NaCaTa2N4 (R-3m, no. 166)
functional: r²SCAN+rVV10
E_f: -1.32 eV per atom

CaCu5-type LaNi5 (P6/mmm, no. 191)
functional: r2SCAN meta-GGA
E_f: -0.23 eV per atom
expt.: formation enthalpy -161.4 kJ/mol (298 K, Al solution calorimetry)